Al2GaP3Ge3S3 in P31m, trigonal by HISS (remark: doubtful: it includes the strain energy of another functional's geometry) -> enthalpy of mixing ΔH_mix from the P3m1 end members AlPGeS and GaPGeS -2.579 meV atom⁻¹
AlGa2P3Ge3S3 in P31m, trigonal by HISS (remark: doubtful: it includes the strain energy of another functional's geometry) -> enthalpy of mixing ΔH_mix from the P3m1 end members AlPGeS and GaPGeS -2.300 meV atom⁻¹